With HSE, we obtain for Ga$_{2}$LiO$_{13}$Ta$_{3}$Zr in P2$_{1}$ a theoretical bandgap of 5.22 eV.
Calculations on La3O3(O2)2 in P21/m with r²SCAN, for its lowest face yield a surface energy γ of 0.17 J m-2 and an ionisation energy (IE) for this crystal face of 6.61 eV.